Simulation summary

| crystal | space group | system | method | remark | result |
|---|---|---|---|---|---|
| the reaction POF3* → PF3* + O* on Rh(100) | - | - | harmonic transition-state theory on RPBE//rev-vdW-DF2 | the reactant is unbound in this method, so this means little | log10 of the forward rate constant in s⁻¹ (200 °C) 11.5; log10 of the forward rate constant in s⁻¹ (300 °C) 11.8; log10 of the forward rate constant in s⁻¹ (400 °C) 12.0 |
| monoclinic hafnium dioxide | P2$_{1}$/c | (Ti$_\text{Hf}$–Lu$_\text{Hf}$) defect complex, charge +2, spin 3/2, about C1 symmetry, nucleus: Lu with 7 O at 2.14 to 2.29 Å, part of the defect, 3.89 Å from the atom with the most spin | PBEsol on HSE06 geometries | the isotropic part lacks core polarization | isotropic ¹⁷⁵Lu hyperfine coupling a -6.66 MHz; axial ¹⁷⁵Lu hyperfine coupling b (A∥ = a + 2b) 0.73 MHz |
| bare Pd(111) surface | - | C atom (bonded to 2 H and 2 C; one of 2 alike) of intact adsorbed Ru(EtCp)2, surface coverage 0.95 nm⁻² | r2SCAN ΔSCF on r2SCAN+rVV10 geometries | not checked against measurements; partly dissociated, with a bond stretched by over 18% | core-level C 1s binding-energy shift (relative to C bonded to 2 H and 2 C in gaseous Ru(EtCp)2, after adding the adsorbate-free surface's work function) -0.59 eV; initial-state part of the C 1s shift (relative to C bonded to 2 H and 2 C in gaseous Ru(EtCp)2, after adding the adsorbate-free surface's work function) 1.59 eV; final-state (screening) part of the C 1s shift (relative to C bonded to 2 H and 2 C in gaseous Ru(EtCp)2, after adding the adsorbate-free surface's work function) -2.18 eV |
| amorphous Al2SiO5 | - | reaction Al-O + HCl → Al-Cl + H-O of one molecule with one Al-O bond, at one 1.92 Å bond picked for a low transition state, with the attacked Al bonded to 5 O, and the leaving O to 3 Al at angles of 124° and 127° to the bond, in the product | r2SCAN+rVV10 | a learned potential made the glass | Bader charge of the attacked Al 2.49 e; Bader charge of the leaving O -1.52 e; Bader charge of the molecule's Cl -0.77 e; Bader charge of the transferred H 0.63 e |
| Cr at the (21-31) twin boundary in hcp Ru | - | one solute atom per 0.93 nm² | GGA-PBEsol | only its sign in r2SCAN was checked against measurements | Rice-Wang change in the work of separation per solute atom (negative if embrittling) (solute left where the cleavage finds it) 0.40 eV |
| β-Si$_{3}$N$_{4}$(10$\bar{1}$0) termination carrying 4.5 NH$_{2}$ + 4.5 NH per nm² | - | Ga atom (bonded to 3 C, and to N of the surface) of intact adsorbed GaMe3, surface coverage 0.76 nm⁻² | PBEsol ΔSCF on r2SCAN+rVV10 geometries | its lab check passed, but had no case like this; its calibration, in a metal, may not carry over | core-level Ga 2p3/2 binding energy (from the vacuum level of the adsorbate-free surface, calibrated to one measured line) 1120.30 eV |
| a free-standing (0001) film of 6 cation layers cut from hexagonal (P-3m1) La2O3 | - | indexed on a 3.9 × 3.9 × 6.1 Å cell, 2×2 cell, bare, doped with 1 Hf for La and 1 N for O per 53 Å² cell, dopants in the outermost cation layer | r2SCAN on r2SCAN+rVV10 geometries | the same calculation in r2SCAN+rVV10 missed its lab check; includes a lasting rearrangement of the host | segregation energy from the film's middle (negative if favorable) -0.738 eV per Hf |
| nickel monosilicide | Pnma | Zr randomly substituted for Si, c = 3.1/100 per lattice site, or 6% relative to Si sites only | GGA-PBEsol | many defects may have changed form on relaxing | density of states at the Fermi level 0.30 states/(eV atom) |